DFT results

- α-cristobalite SiO2(101) with 2.4 OSiMe3 and 2.4 OH per nm², O atom (in C5H10O2; bonded to H and C; accepting an H bond from O) of reacted tBuCOOH (turned into C6H13O2 (with CH3 from the slab, on Si)), coverage 0.61 per nm²: r2SCAN ΔSCF on r2SCAN+rVV10 geometries (remark: not checked against measurements; one of several forms of this termination; other products may be lower) core-level O 1s binding-energy shift (relative to O bonded to H and C in gaseous tBuCOOH) -1.87 eV, initial-state part of the O 1s shift (relative to O bonded to H and C in gaseous tBuCOOH) -0.70 eV, final-state (screening) part of the O 1s shift (relative to O bonded to H and C in gaseous tBuCOOH) -1.17 eV
- hydrogen-free a-SiOC containing 9 at.% carbon (Si42C10O64 cell), reaction Si-C + H2O → Si-OH + H-C of one molecule with one Si-C bond, at one 1.98 Å bond picked for a low product, with the attacked Si bonded to 3 O and 1 C, and the leaving C to 4 Si at angles of 108°, 108° and 120° to the bond: r2SCAN+rVV10 (remark: the glass is a bond-switching model; the highest of 3 saddles; rough, as the saddle's unstable mode wasn't resolved; a higher saddle may lie on the way) zero-point correction to the transition-state energy (relative to the free gas and the empty glass) 0.13 eV
- Ir, carbon interstitial, most stable configuration on the diffusion path: DFT (PBEsol) (remark: this method missed its lab check) isotropic principal value of the elastic dipole (positive if it expands the crystal) 19.3 eV
- aqueous cleavage of the Al-O bond of [Al(OH)3-OSi(OH)3]⁻ (a cluster model of a silicate of Al) by H2O2 (keeping its O-O bond), 3 added explicit waters, c(etchant) = 1 mol/L, via initial addition of the new group to the metal: B3LYP-D4/C-PCM (remark: this method missed its lab check; the metal has fewer neighbors than in many solids, so may react far more easily than its film; the metal may hold too few waters; ωB97M-V's barriers on metals are below measured ones; forms with a further bridge, which can be much lower, were left out) Gibbs energy rise at 25 °C (between the two points that set ωB97M-V's barrier) 78.0 kJ/mol
- gaseous Hf(OiPr)4⁺, doublet, cation of: tetraisopropoxohafnium: ωB97X-D3(BJ) zero-point energy 10.690 eV
- layered hexagonal (held flat) GaN with Sc on 16.7% of the cation sites, clamped to the wurtzite phase's (0001) plane at -1% biaxial strain, one quasi-random Ga40Sc8N48 cell: HSE06 on r2SCAN+rVV10 geometries (remark: not checked against measurements) energy relative to the wurtzite film 507.4 meV per formula unit
- ZrCl4/CoSi2(111), clean surface, Si-Co-Si trilayer termination, coverage 0.91 per nm², reacted: split into ZrCl3 (on Co and Si) and Cl (on Co and Si), 1 Zr-Cl bond opened: rev-vdW-DF2 (remark: not checked against measurements; other products may be lower) reactive adsorption energy from the gas (negative if exothermic) -1.37 eV
- clean W(110), one impact of a neutral 35 eV Ar atom, 0° off normal, aimed 0.1 Å from the uppermost W, initial line of flight 0.10 Å from top W and 1.48 Å from W at depth 2.1 Å, T_sub = 0 K, at the time step with the largest force on the projectile: r2SCAN+rVV10 on r2SCAN geometries (remark: not checked against measurements; one trajectory, not a mean) potential energy (relative to the slab at rest and the projectile far away) 29.25 eV
- fluorinated β-Ga2O3(010) with 11.6 F/nm², reaction GaBr2* + F* + SiBr4(g) → GaBr3* + SiFBr3(g) at a top Ga atom (originally bonded to 3 F and 2 O), surface area of 1.37 nm² per cell: RPBE//r2SCAN+rVV10 (remark: not checked against measurements; a state may be metastable; the surface is metastable, as it has a lower form) reaction energy of the ligand's uptake -0.89 eV
- the gas-phase reaction Sr(OH)2 → Sr(OH) + OH: CCSD(T)//PBE0-D3(BJ) (remark: not checked against measurements) bond dissociation enthalpy at 298 K 435.3 kJ/mol
- HfSiO4 (I41/amd), vacancy of Hf, charge +2, spin 1, about C2 symmetry, nucleus: Hf with 8 O at 2.11 to 2.29 Å, 4.23 Å from the atom with the most spin, mean of 2 alike: DD-PBE0 on HSE06 geometries (remark: the state is in doubt) net spin on the atom (in its Voronoi cell) 0.000 electrons
- dissociation of CF3CH2OCF2CHF2 into CHF2CFOCH2CF3 and F in the gas phase, parent molecule: 1,1,2,2-tetrafluoroethyl 2,2,2-trifluoroethyl ether: PBE0-D3(BJ)//ωB97X-D3(BJ) (remark: not checked against measurements) bond dissociation energy at 0 K 5.06 eV
- gas-phase reaction Ni(dmap)2 + H2 → NiH(dmap) + Hdmap, dmap: 1-dimethylamino-2-propoxo: transition-state theory on PBE0-D3(BJ) (remark: not checked against measurements; the saddle lies below the separated products; a ground state's spin is unsure; the products need a change of spin; oxidative addition wasn't searched) log10 of the rate per molecule in s⁻¹ under 100 Pa of the co-reactant (200 °C) -7.7, log10 of the rate per molecule in s⁻¹ under 100 Pa of the co-reactant (300 °C) -5.6, log10 of the rate per molecule in s⁻¹ under 100 Pa of the co-reactant (400 °C) -4.2
- the reaction CCHC(C)CH(C)O* → CCHC(C)CHC* + O* on Ru(10-11): rev-vdW-DF2 (remark: not checked against measurements) reaction energy (each species adsorbed separately) -1.68 eV
- amorphous InGaZnO4, Zn atom (bonded to 4 O; 2.16 Å from the defect) at an O vacancy holding two H (charge 0; as two H on metals; the missing O was bonded to 1 In, 1 Ga and 1 Zn; nearest metals Ga at 1.8 Å, Zn at 2.2 Å, In at 2.3 Å, Zn at 2.8 Å and Ga at 3.6 Å): LAK on r2SCAN geometries (remark: such values missed their lab check; a learned potential made the glass; includes a lasting rearrangement of the glass; the sign means little, as η is near 1) quadrupole coupling C_Q of ⁶⁷Zn -19.5 MHz
- the first intermediate in the aqueous cleavage of the B-N bond of B(OH)2-NHBH2 (a cluster model of boron nitride) by HF, 3 further explicit waters, etchant at 1 mol/L, associative path; at this point: adduct: ωB97M-V/SMD//B3LYP-D4 B-N Wiberg bond order (bond to the leaving group) 0.79, intrinsic atomic orbital charge on the central B 0.91 e, intrinsic atomic orbital charge on the leaving N -0.81 e, B-F Wiberg bond order (new bond) 0.64
- SiHCl3 adsorbed on bare Ge(100), with buckled dimers (p(2×2)), coverage 0.78 per nm², intact: ωB97M-V//r2SCAN+rVV10 (remark: the same calculation in r2SCAN+rVV10 missed its lab check; at best metastable, as a reacted form is lower in r2SCAN+rVV10) adsorption energy (negative if bound) -0.62 eV
- H2PO4⁻-assisted hydrolysis of the Si–O bond in SiF3-OSiH3 (SiO2 cluster model) in aqueous solution, 1 M etchant, 3 more waters treated explicitly, associative channel: ωB97M-V/SMD//B3LYP-D4 (remark: this method missed its lab check; in ωB97M-V/SMD it lies below a neighboring minimum, so is no barrier from that side) Gibbs energy of the second transition state relative to the separated reactants (2 H transfers, 25 °C) 1.5 kJ/mol, Gibbs energy of the third transition state relative to the separated reactants (H transfer, 25 °C) 10.5 kJ/mol
- Al(CH3CH(CH2)CH3)2 + IrCl(CO)3 → Al(CH3CH(CH2)CH3)2Cl + Ir(CO)3 (all species adsorbed, IrAl(110), Al/Ir termination): harmonic transition-state theory on r2SCAN+rVV10//rev-vdW-DF2 (remark: the same calculation in rev-vdW-DF2 missed its lab check on barriers; only an estimate, as no saddle converged) log10 of the forward rate constant in s⁻¹ (200 °C, per site at unit coverages) 11.6, log10 of the forward rate constant in s⁻¹ (300 °C, per site at unit coverages) 12.0, log10 of the forward rate constant in s⁻¹ (400 °C, per site at unit coverages) 12.2
- reaction Rh(EtCp)(chd)* + O* → Rh(cyclo[C(CHCH3)CHCHCHCH])(chd)* + OH* on Rh(211), chd: 1,3-cyclohexadiene: r2SCAN+rVV10//rev-vdW-DF2 (remark: the same calculation in rev-vdW-DF2 missed its lab check; the slab's lower magnetic state isn't used) activation barrier from the separately adsorbed reactants 2.72 eV
- the reaction Ir(acac)2* → Ir(CH3C(O)CHC(CH2)O)(acac)* + H* on Si-terminated IrSi(011) (axes b < a < c), acac: acetylacetonate: harmonic transition-state theory on r2SCAN+rVV10//rev-vdW-DF2 (remark: the same calculation in rev-vdW-DF2 missed its lab check on barriers) log10 of the forward rate constant in s⁻¹ (200 °C) 7.8, log10 of the forward rate constant in s⁻¹ (300 °C) 8.5, log10 of the forward rate constant in s⁻¹ (400 °C) 9.0, log10 of the backward rate constant in s⁻¹ (300 °C, per site at unit coverages) 6.8
- gaseous IrO2Cl2, name: dichlorodioxoiridium: binary-encounter-Bethe (BEB) theory on Hartree-Fock orbitals with an ωB97M-V threshold (remark: not checked against measurements; its ionization threshold is unsure; Hartree-Fock's electronic state may differ from DFT's) total electron-impact ionization cross section at 12 eV 0.105 Å², total electron-impact ionization cross section at 15 eV 0.974 Å², total electron-impact ionization cross section at 20 eV 3.34 Å², total electron-impact ionization cross section at 30 eV 7.30 Å², total electron-impact ionization cross section at 50 eV 11.0 Å², total electron-impact ionization cross section at 70 eV 12.0 Å²
- rutile TiO2 with 2 La for Ti and 2 interstitial H in 8 formula units, lowest arrangement found, stress-free, space group P1, the ideal rutile cell's axes a ≤ b: DFT (PBEsol) (remark: not checked against measurements; the rutile cell is probably only metastable; the rutile cell is partly reconstructed) lattice constant a 5.086 Å, lattice constant b 5.417 Å, lattice constant c 3.028 Å, volume per formula unit 39.99 Å³, largest deviation of a cell angle from 90° 15.5 degrees
- otherwise H-covered Si(001)-2×1, band of the symmetric Si-H stretch of SiH3 bonded to Si (one mode per cell) at the reacting site after the step Si2H6(g) → Si2H5* + H* (at the two atoms of one dimer (bare Si and bare Ge)), 2.4 nm² cell: DFT (PBEsol) (remark: the product may have lower forms) mean length of the stretching bonds 1.501 Å
- gas-phase dissociation Co(MeCp)H → CoH + MeCp: B2GP-PLYP-D3(BJ)//ωB97X-D3(BJ) (remark: not checked against measurements; spin-contaminated; an electronic state is unsure) bond dissociation energy at 0 K 3.67 eV
- monoclinic HfO2, molybdenum at the hafnium position, charge +1, spin 1/2, about C1 symmetry, nucleus: Hf with 7 O at 2.03 to 2.24 Å, 3.29 Å from the atom with the most spin: PBEsol on HSE06 geometries (remark: hardly checked against measurements for such a metal; the isotropic part lacks core polarization) isotropic ¹⁷⁷Hf hyperfine coupling a 10.6 MHz, axial ¹⁷⁷Hf hyperfine coupling b (A∥ = a + 2b) 0.60 MHz
- gas-phase reaction InH2F → InHF + H: a collision-limit estimate on ωB97M(2)//PBE0-D3(BJ) (remark: not checked against measurements) log10 of an upper bound on the high-pressure rate constant in s⁻¹ (200 °C) -15.2, log10 of an upper bound on the high-pressure rate constant in s⁻¹ (300 °C) -9.6, log10 of an upper bound on the high-pressure rate constant in s⁻¹ (400 °C) -5.7
- a-InZnO (In:Zn = 1:2), O atom (neighbours Zn at 2.02 Å (which has 5 O), Zn at 2.13 Å (5 O), In at 2.17 Å (5 O), In at 2.19 Å (5 O); 2.45 Å from the defect) at an O vacancy (charge 0; the missing O was bonded to 2 In and 3 Zn; nearest metals Zn at 2.0 Å, In at 2.0 Å, Zn at 2.1 Å, In at 2.2 Å and Zn at 2.5 Å): LAK ΔSCF on r2SCAN geometries (remark: not checked against measurements; a learned potential made the glass; it may ionize in a larger cell) core-level O 1s binding-energy shift (relative to its element's mean in the defect-free film) -0.20 eV
- excess oxygen atom in a-Ta2N, mean of the supercells, without zero-point correction: PBEsol on rescaled r2SCAN geometries (remark: not checked against measurements; the glass itself settled at a site, which makes this unsure; a most stable site has a host atom moved to another place, and a lower one may have been missed; a learned potential made the glass) solution energy at the most stable site (per atom, from triplet O2 gas) -4.03 eV
- EtI adsorbed on bare Mo(110), coverage 0.89 per nm², reacted: split into C2H5 (on Mo) and I (on Mo), 1 I-C bond opened: vdW-DF2 (remark: the same calculation in r2SCAN+rVV10 missed its lab check; other products may be lower) reactive adsorption energy from the gas (negative if exothermic) -2.39 eV
- the gas-phase ion-pair formation e⁻ + AlMe3(NH3) → AlMe2(NH3)⁺ + CH3⁻ + e⁻: ωB97M-V//ωB97X-D3(BJ) (remark: not checked against measurements) thermochemical threshold energy at 0 K 8.48 eV
- a-GaZnO (Ga:Zn = 1:5), Zn atom (bonded to 4 O; to 5 O without the defect; 3.46 Å from the defect) at an O vacancy (charge 0; the missing O was bonded to 4 Zn; nearest metals Zn at 1.4 Å, Zn at 1.9 Å, Zn at 1.9 Å, Ga at 3.3 Å and Zn at 3.5 Å): r2SCAN meta-GGA (remark: not checked against measurements; a learned potential made the glass; with the core hole its sign may differ) initial-state Zn 1s binding-energy shift (relative to its element's mean in the defect-free film) 0.49 eV, initial-state Zn 1s binding-energy shift (relative to the same atom without the defect) 0.10 eV